First-principles data

[r2SCAN+rVV10] Na4Ge2Te5 [P-1, #2], neutral tellurium vacancy (VTe), Te-rich regime: ΔEf = 1.18 eV
[r²SCAN] copper diphosphide [P21/c, #14], neutral copper vacancy (VCu), Cu-rich regime: ΔEf = 0.88 eV
[r²SCAN] Hf4MnN2 (hafnium manganese nitride) [Cmcm, #63], neutral nitrogen vacancy (VN), N-rich regime: ΔEf = 4.17 eV
[r²SCAN] Sr2Pd3In intermetallic [R-3m, #166], neutral palladium vacancy (VPd), Pd-rich regime: ΔEf = 1.74 eV
[HSE] ordered Mg0.8Zn0.2Se [R3m, #160], neutral selenium vacancy (VSe), Se-rich regime: ΔEf = 4.10 eV
[r2SCAN+rVV10] Pb2GeO4 [P42/mbc], neutral O vacancy, O-rich: ΔEf = 3.62 eV
[r2SCAN+rVV10] Sb4Te2Se [R-3m, #166], neutral selenium vacancy (VSe), Se-rich regime: ΔEf = 1.98 eV
[r²SCAN] HoTlIn intermetallic [Cmmm, #65], neutral thallium vacancy (VTl), Tl-rich regime: ΔEf = 0.68 eV